{"formula": "Au2Ti4SiC2", "sg": "No. 194", "xc": "DFT (r2SCAN)", "incompressibility [GPa]": 164}
{"formula": "antiperovskite La3AlN", "sg": "Pm-3m", "xc": "DFT (r2SCAN)", "incompressibility [GPa]": 69}